Calculated properties

## cubic Laves phase Au2Pb, 197Au Mössbauer parameters
r2SCAN results
nuclear quadrupole splitting of Au: -2.25 mm/s
zz component of the Au electric-field-gradient tensor in its principal axis system: -21.3 ×10²¹ V/m²
EFG asymmetry parameter η at the Au site: 0.00

## glassy W25O75, chromium at the tungsten position, mean over sites
HSE06 results
remark: this method failed its lab check; a learned potential made the glass; the carrier often lies away from the defect
trap level Et − Ev (3−/4−): 3.52 eV
trap depth Ec − Et (3−/4−): 0.25 eV

## beta-Li2TiO3, free carriers (electrons)
r2SCAN with spin–orbit coupling results
peak τ-scaled power factor σS²/τ at 600 K: 23 ×10¹⁰ W/(m K² s)

## ScZr2Co3 (P4/mmm, no. 123)
r2SCAN with spin–orbit coupling results
μ_orb of Sc (spins ∥ c): -0.008 μB
μ_orb of Zr (spins ∥ c): -0.015 μB
orbital moment per Sc atom (M ∥ a): -0.010 μB
orbital moment per Zr atom (M ∥ a): -0.013 μB

## CuInW2O8 (C2/c, no. 15), tungsten-on-indium antisite defect, in the growth that favours it most
r2SCAN with HSE06 band edges results
E_f(q = +2, EF = E_VBM): 1.56 eV
E_f(q = +1, EF = E_VBM): 2.28 eV
E_f(q = 0, EF = E_VBM): 3.36 eV

## FeCrIrO6 (P-31c, no. 163)
r2SCAN+U results
zz component of the Ir electric-field-gradient tensor in its principal axis system: 1.92 ×10²¹ V/m²
EFG asymmetry parameter η at the Ir site: 0.00
modulus of the iridium nuclear quadrupole coupling e²Qq/h: 37.9 MHz
maximum iridium nuclear quadrupole resonance (NQR) frequency: 19.0 MHz

## MnFeSi (P3m1, no. 156)
r2SCAN with spin–orbit coupling results
MAE per unit volume: -0.18 MJ/m³
magnetic anisotropy energy (MAE): -0.024 meV per magnetic atom

## PtGe (C2/m, no. 12)
r2SCAN results
zz component of the Pt electric-field-gradient tensor in its principal axis system: 22.0 ×10²¹ V/m²
EFG asymmetry parameter η at the Pt site: 0.10

## Sr2ZnSbP (P21/m, no. 11), manganese at the zinc position, in the growth that favours it most
r2SCAN+rVV10 with HSE06 band edges results
E_f(q = +1, EF = E_VBM): 1.10 eV
E_f(q = 0, EF = E_VBM): 0.74 eV

## Cd0.375Mg0.625S0.4375Se0.5625/ZnxCd1−xS (x = 0.0625) interface, strained to GaAs (001)
HSE06 with spin–orbit coupling results
valence band offset of Cd0.375Mg0.625S0.4375Se0.5625 with respect to Zn0.0625Cd0.9375S: -0.019 eV

## Ni15Al4Sn (P4/mmm)
r2SCAN with spin–orbit coupling results
MAE per unit volume: -0.034 MJ/m³
magnetic anisotropy energy (MAE): -0.0035 meV per magnetic atom

## ZnInGaO4 (R3m)
r2SCAN with spin–orbit coupling results
Sa (undoped, 900 K): -752 μV K⁻¹
thermoelectric power of the undoped crystal parallel to the c axis at 900 K: -974 μV K⁻¹